{"compound": "Si: silicon with 1 C, 1 N and 2 H added, and 1 Si removed, in charge state −1, structure 9ec770", "method": "PBEsol", "total energy change from the initial state [eV]": -1.08}
{"compound": "HfO2: the (−111) surface of monoclinic HfO2 with 1 O and 4 H added, structure 53e84e", "method": "PBEsol", "total energy change from the initial state [eV]": -2.47}